First-principles data

When B6 Ta2 W1 [R-3m, #166] is calculated with r2SCAN (remark: doubtful: the cell and its end members may not have kept one structure), the enthalpy of mixing ΔH<sub>mix</sub> from the P6/mmm end members TaB<sub>2</sub> and WB<sub>2</sub> is 4.161 meV per atom.